Simulation summary

Formula & System & Functional & Remark & Result \\
\hline
methylated amorphous SiO2 with 2.8 Si-CH3/nm² and 1.4 OH/nm² (model of SiOCH) & tris(dimethylamino)silane adsorbed, surface cell area 1.45 nm² & transition-state theory on rev-vdW-DF2//r²SCAN+rVV10 & not checked against measurements; one patch of a glass that a learned potential made; the slab may have a lower form & Arrhenius activation energy of molecular desorption (250 °C) 0.71 eV; log10 of the rate constant of molecular desorption in s⁻¹ (150 °C) 10.0; log10 of the rate constant of molecular desorption in s⁻¹ (250 °C) 11.6; log10 of the rate constant of molecular desorption in s⁻¹ (350 °C) 12.7 \\
amorphous Si3N4 with 4.3 NH2 and 4.3 NH per 100 Å² of surface & tetraisopropoxohafnium adsorbed on a full inhibitor layer of acetylacetone (enol) (bound by Hacac + NH2* → C5H7O2* + NH3; 3.4 per nm²), less one molecule per cell,, surface cell area 1.16 nm² & transition-state theory on rev-vdW-DF2//r²SCAN+rVV10 & not checked against measurements; crowded by its periodic images; one patch of a glass that a learned potential made; the slab has a lower form; with estimated vibrations & Arrhenius activation energy of molecular desorption (250 °C) 1.13 eV; log10 of the rate constant of molecular desorption in s⁻¹ (150 °C) 9.7; log10 of the rate constant of molecular desorption in s⁻¹ (250 °C) 12.3 \\